Y₂Se₂Te in I-4m2; DFT-HSE06; computed band-gap energy: 0.89 eV
BiGa2N3 in P3m1; HSE03; computed band-gap energy: 0.19 eV